HSE06 predicts that a Si dangling bond (backed by two O and one Si) with added Cl near the interface of SiO2 on Si(001) (model 2) (0.9 Å into the amorphous SiO2 from interface 1) (remark: one site in one model; a nearby site is lower; a lower state of another sort isn't counted; the site was built around H, so may be tight; a lower structure may be missing; not checked against measurements) has a binding energy (positive if bound) relative to a free Cl atom (charge 0 before and after) of 4.28 eV.